CuPtZn3 (C2/c)
functional: r2SCAN
mean atomic volume: 13 Å^3/atom

RbMnPdCl6 (Cm)
functional: r²SCAN+U+rVV10 shifted to the HSE06 gap
refractive index in the long-wavelength limit: 3.34
electronic contribution to the dielectric constant: 11.1
long-wavelength Δn: 2.930
birefringence Δn at 589 nm: 2.025
energy at which direct absorption first reaches 1 per micrometre: 1.37 eV
calculated onset–gap separation (E_onset − E_gap): 0.00 eV

Hf2MoV3 (R-3m)
functional: r2SCAN
lightness (L*): 84
CIELAB a*: -3
yellowness (b*): 1
colour coordinate C* (CIELAB): 3

Tl2GeAs2Te6 (P-3)
functional: r²SCAN+rVV10
average Bader volume of Tl: 31.0 Å^3
average Bader volume of Ge: 17.0 Å^3
average Bader volume of As: 25.1 Å^3
average Bader volume of Te: 37.7 Å^3